Formula, Symmetry, Functional, Result
NaAgHgO2, I4mm, hybrid DFT (HSE06), computed least direct gap 1.49 eV
LiCuAl2Se4, Pc, r²SCAN+rVV10, density 4.14 g/cm³; energy above competing phases 9 meV/atom; cohesive energy 3.99 eV/atom
Pb3Te2Se, #44, DFT (r2SCAN), density 7.90 g/cm³; energy above competing phases 18 meV/atom; cohesive energy 3.13 eV/atom
Sc2BeB2C, #25, r²SCAN+rVV10, bulk modulus 179 GPa
LiMgFeF6, #149, r²SCAN+U, computed band gap 3.97 eV
BaAgIn, P-6m2, DFT (r2SCAN), shear modulus 13 GPa; Young's modulus 35 GPa
MgSc2O4, Cmcm, DFT (r2SCAN), net magnetic moment 0.00 μB/atom
Be5(SO4)3Cl4, #81, hybrid DFT (HSE06), formation energy -1.77 eV/atom